Within r2SCAN, ZnAl$_2$Se$_4$ in No. 39 (remark: doubtful: it includes the strain energy of another functional's geometry) is found to have an energy per atom referenced to the I$\bar{4}$ atomic arrangement of 16.01 meV/atom.
Mg$_2$SnSiN$_4$ in No. 39 was studied in HSE06 (remark: doubtful: it includes the strain energy of another functional's geometry), where its energy per atom referenced to the I$\bar{4}$ atomic arrangement equals 45.74 meV/atom.
Within optB88-vdW, MgAg$_2$SiS$_4$ in No. 1 (remark: doubtful: it includes the strain energy of another functional's geometry) is found to have an energy per atom referenced to the I$\bar{4}$ atomic arrangement of 25.83 meV/atom.
MgAg$_2$SiTe$_4$ in No. 39 was studied in PBEsol, where its energy per atom referenced to the I$\bar{4}$ atomic arrangement equals 69.55 meV/atom.
In$_2$GaAlN$_4$ in No. 42 was studied in PBEsol (remark: doubtful: it relaxed to a cell whose proportions differ from the given one's by over 8%), where its energy per atom referenced to the I$\bar{4}$ atomic arrangement equals 32.38 meV/atom.
HgIn$_2$Te$_4$ in No. 42 was studied in r2SCAN, where its energy per atom referenced to the I$\bar{4}$ atomic arrangement equals 1.317 meV/atom.
LaBiScAlO6 in P4/n was studied in PBE (remark: doubtful: it includes the strain energy of another functional's geometry), where its energy per atom referenced to the I$\bar{4}$ atomic arrangement equals 2.843 meV/atom.
SrCaZrTiO$_6$ in No. 84 was studied in MACE-MPA-0 (machine-learned potential), where its energy per atom referenced to the I$\bar{4}$ atomic arrangement equals 6.737 meV/atom.
LiCuGa$_2$S$_4$ in No. 39 was studied in PBEsol, where its energy per atom referenced to the I$\bar{4}$ atomic arrangement equals 42.80 meV/atom.
Within r2SCAN, CuAlSiSe4 in Ama2 (remark: doubtful: it includes the strain energy of another functional's geometry) is found to have an energy per atom referenced to the I$\bar{4}$ atomic arrangement of 151.5 meV/atom.
Within PET-OMat-S (machine-learned potential), CdGa$_2$Se$_4$ in No. 42 is found to have an energy per atom referenced to the I$\bar{4}$ atomic arrangement of 14.59 meV/atom.
ZnIn$_2$S$_4$ in No. 42 was studied in r2SCAN, where its energy per atom referenced to the I$\bar{4}$ atomic arrangement equals -1.738 meV/atom.